First-principles data

| crystal | symmetry | case | method | remark | result |
|---|---|---|---|---|---|
| o-HfO2 | Pca2_1 | defect pair of a Ta dopant on a Hf site and a La dopant on a Hf site, charge +1, spin 1/2, about C1 symmetry, nucleus: O with 3 Hf at 2.03 to 2.15 Å, 4.54 Å from the atom with the most spin | r²SCAN on HSE06 geometries | a lower, rearranged state exists; the electron may be partly the host's own; in a test radical the isotropic part was over 25% off the all-electron value | ¹⁷O isotropic hyperfine coupling constant -4.67 MHz; ¹⁷O dipolar hyperfine coupling T (A∥ = a_iso + 2T) -5.10 MHz |
| HfZrO4 | Pc | defect pair of an Y dopant on a Zr site and a Ta dopant on a Hf site, polar orthorhombic phase, Hf and Zr in alternate (001) planes, charge +1, spin 1/2, about C1 symmetry, nucleus: O with 2 Hf at 2.05 to 2.28 Å and 1 Zr at 2.17 Å, 2.39 Å from the atom with the most spin | PBEsol on HSE06 geometries | a lower, rearranged state exists | ¹⁷O isotropic hyperfine coupling constant -20.6 MHz; ¹⁷O dipolar hyperfine coupling T (A∥ = a_iso + 2T) -41.0 MHz; nuclear quadrupole coupling constant of ¹⁷O -3.89 MHz; Voronoi spin population of the atom 0.266 electrons |
| monoclinic ZrO2 | - | Cr dopant on a Zr site, charge -2, spin 2, about C1 symmetry, nucleus: O with 3 Zr at 2.06 to 2.18 Å, 2.8 Å from the atom with the most spin | DFT-HSE06 | - | ¹⁷O isotropic hyperfine coupling constant -3.65 MHz; ¹⁷O dipolar hyperfine coupling T (A∥ = a_iso + 2T) -0.85 MHz; nuclear quadrupole coupling constant of ¹⁷O 0.84 MHz; nuclear quadrupole coupling asymmetry η 0.06; Voronoi spin population of the atom 0.023 electrons; s-orbital spin population in the atom's PAW sphere 0.002 electrons |
| wurtzite AlN | P6_3mc | defect pair of a Ti dopant on an Al site and an O dopant on a N site, charge -1, spin 3/2, about C1 symmetry, nucleus: O with 3 Al at 1.80 to 1.91 Å and 1 Ti at 2.16 Å, part of the defect, 2.16 Å from the atom with the most spin | PBEsol on HSE06 geometries | - | ¹⁷O isotropic hyperfine coupling constant -17.8 MHz; ¹⁷O dipolar hyperfine coupling T (A∥ = a_iso + 2T) 2.21 MHz; nuclear quadrupole coupling constant of ¹⁷O 1.28 MHz; Voronoi spin population of the atom 0.130 electrons |
| MgO | Fm-3m | Li on Mg's site next to a vacancy of O, charge 0, spin 1/2, about C4v symmetry, nucleus: O with 5 Mg at 2.06 to 2.10 Å and 1 Li at 2.15 Å, 4.78 Å from the atom with the most spin, mean of 4 alike | r²SCAN on HSE06 geometries | in a test radical the isotropic part was over 25% off the all-electron value | ¹⁷O isotropic hyperfine coupling constant -11.2 MHz; ¹⁷O dipolar hyperfine coupling T (A∥ = a_iso + 2T) -2.54 MHz |
| alpha-Al2O3 | - | Tc dopant on an Al site, charge +1, spin 3/2, about C3 symmetry, nucleus: O with 3 Al at 1.86 to 2.01 Å and 1 Tc at 1.96 Å, 1.96 Å from the atom with the most spin, mean of 3 alike | r²SCAN on HSE06 geometries | in a test radical the isotropic part was over 25% off the all-electron value | ¹⁷O isotropic hyperfine coupling constant -5.32 MHz; ¹⁷O dipolar hyperfine coupling T (A∥ = a_iso + 2T) 3.13 MHz |
| alpha-quartz SiO2 | - | defect pair of a Hf dopant on a Si site and a Ge dopant on a Si site, charge -1, spin 1/2, about C1 symmetry, nucleus: O with 1 Si at 1.59 Å and 1 Ge at 1.81 Å, 1.81 Å from the atom with the most spin | r²SCAN on HSE06 geometries | a lower, rearranged state exists; in a test radical the isotropic part was over 25% off the all-electron value | ¹⁷O isotropic hyperfine coupling constant -53.5 MHz; ¹⁷O dipolar hyperfine coupling T (A∥ = a_iso + 2T) -7.22 MHz |
| c-BN | - | defect pair of the H interstitial and an O dopant on a N site, charge +1, spin 1/2, about C3v symmetry, nucleus: O with 1 H at 1.14 Å and 3 B at 1.58 Å, part of the defect, 1.14 Å from the atom with the most spin | PBEsol on HSE06 geometries | this charge is never the stable one | ¹⁷O isotropic hyperfine coupling constant -163 MHz; ¹⁷O dipolar hyperfine coupling T (A∥ = a_iso + 2T) -38.4 MHz; nuclear quadrupole coupling constant of ¹⁷O 2.33 MHz; Voronoi spin population of the atom 0.208 electrons |
| hexagonal La2O3 | P-3m1 | Al on La's site next to interstitial O, charge +1, spin 1/2, about C1 symmetry, nucleus: O with 1 O at 1.34 Å and 3 La at 2.57 to 3.18 Å, part of the defect and with the most spin | DD-PBE0 on HSE06 geometries | - | ¹⁷O isotropic hyperfine coupling constant -46.3 MHz; ¹⁷O dipolar hyperfine coupling T (A∥ = a_iso + 2T) -98.7 MHz; nuclear quadrupole coupling constant of ¹⁷O 15.9 MHz; Voronoi spin population of the atom 0.549 electrons |
| quartz-type GeO2 | - | S dopant on an O site, charge +1, spin 1/2, about C1 symmetry, nucleus: O with 2 Ge at 1.72 to 1.77 Å, 3.09 Å from the atom with the most spin | DD-PBE0 on HSE06 geometries | a lower, rearranged state exists | ¹⁷O isotropic hyperfine coupling constant 0.49 MHz; ¹⁷O dipolar hyperfine coupling T (A∥ = a_iso + 2T) -2.37 MHz; nuclear quadrupole coupling constant of ¹⁷O -8.01 MHz; Voronoi spin population of the atom 0.011 electrons |
| HfSiO4 | I41/amd | Al on Si's site next to Ti on Hf's site, charge +1, spin 1, about C1 symmetry, nucleus: O with 1 Si at 1.65 Å, 1 Hf at 2.18 Å and 1 Ti at 2.29 Å, 4.03 Å from the atom with the most spin | PBEsol on HSE06 geometries | - | ¹⁷O isotropic hyperfine coupling constant -22.7 MHz; ¹⁷O dipolar hyperfine coupling T (A∥ = a_iso + 2T) -25.1 MHz; Voronoi spin population of the atom 0.320 electrons |
| β-Ga2O3 | C2/m | defect pair of a Mg dopant on a Ga site and an Al dopant on a Ga site, charge 0, spin 1/2, on the Ga site with 6 O at a mean 2.00 Å and the Ga site with 6 O at a mean 2.00 Å, about C1 symmetry, nucleus: O with 2 Ga at 1.86 Å and 1 Al at 1.88 Å, 2.65 Å from the atom with the most spin | DFT-HSE06 | - | ¹⁷O isotropic hyperfine coupling constant -9.08 MHz; ¹⁷O dipolar hyperfine coupling T (A∥ = a_iso + 2T) -8.80 MHz; nuclear quadrupole coupling constant of ¹⁷O 5.88 MHz; nuclear quadrupole coupling asymmetry η 0.12; Voronoi spin population of the atom 0.048 electrons; s-orbital spin population in the atom's PAW sphere 0.002 electrons |
| bixbyite In2O3 | Ia-3 | Zn on In's site next to Zr on In's site, charge +1, spin 1/2, on the In site with 6 O at a mean 2.19 Å and the In site with 6 O at a mean 2.19 Å, about C1 symmetry, nucleus: O with 4 In at 2.15 to 2.27 Å, 2.66 Å from the atom with the most spin | DD-PBE0 on HSE06 geometries | - | ¹⁷O isotropic hyperfine coupling constant -12.1 MHz; ¹⁷O dipolar hyperfine coupling T (A∥ = a_iso + 2T) -15.0 MHz; nuclear quadrupole coupling constant of ¹⁷O -1.20 MHz; Voronoi spin population of the atom 0.084 electrons |
| sinoite (Si2N2O) | - | defect pair of an Al dopant on a Si site and an Al dopant on a Si site, charge -1, spin 1/2, about C1 symmetry, nucleus: O with 1 Si at 1.59 Å and 1 Al at 1.70 Å, 2.81 Å from the atom with the most spin | r²SCAN on HSE06 geometries | in a test radical the isotropic part was over 25% off the all-electron value | ¹⁷O isotropic hyperfine coupling constant -11.3 MHz; ¹⁷O dipolar hyperfine coupling T (A∥ = a_iso + 2T) -3.22 MHz |
| wurtzite ZnO | P6_3mc | defect pair of a Mg dopant on a Zn site and a Cu dopant on a Zn site, charge 0, spin 1/2, about C1 symmetry, nucleus: O with 4 Zn at 1.97 to 1.98 Å, 4.94 Å from the atom with the most spin | DD-PBE0 on HSE06 geometries | - | ¹⁷O isotropic hyperfine coupling constant -1.32 MHz; ¹⁷O dipolar hyperfine coupling T (A∥ = a_iso + 2T) -0.60 MHz; nuclear quadrupole coupling constant of ¹⁷O -0.25 MHz; Voronoi spin population of the atom 0.003 electrons |
| cassiterite (SnO2) | - | Os dopant on a Sn site, charge +3, spin 1/2, about D2h symmetry, nucleus: O with 3 Sn at 2.05 to 2.08 Å, 3.61 Å from the atom with the most spin, mean of 4 alike | DFT-HSE06 | - | ¹⁷O isotropic hyperfine coupling constant -0.95 MHz; ¹⁷O dipolar hyperfine coupling T (A∥ = a_iso + 2T) -0.83 MHz; nuclear quadrupole coupling constant of ¹⁷O 6.70 MHz; nuclear quadrupole coupling asymmetry η 0.04; Voronoi spin population of the atom 0.003 electrons; integrated p spin density inside the atomic PAW sphere 0.003 electrons |